DFT results

tetragonal YCuAs2 (I4/mmm) by SevenNet-l3i5 (machine-learned potential) => formation energy -0.81 eV/atom
ZrTaAlC (Imm2) by PBEsol => formation energy -0.66 eV/atom
monoclinic CrAlSe3 (P2_1/m) by revTPSS (remark: doubtful: it includes the strain energy of another functional's geometry) => formation energy -0.68 eV/atom
cubic W3Ir (Pm-3n) by LAK => formation energy -0.04 eV/atom
orthorhombic ZrPdGe (Pnma) by MS-B86bl (remark: doubtful: it includes the strain energy of another functional's geometry) => formation energy -1.02 eV/atom
hexagonal Hf6PtTe2 (P-62m) by PBEsol => formation energy -0.62 eV/atom
rhombohedral PbZnTe2 (R3m) by LDA (remark: doubtful: it includes the strain energy of another functional's geometry) => formation energy -0.15 eV/atom
Ta5V4Mo (Cm) by r2SCAN => formation energy -0.01 eV/atom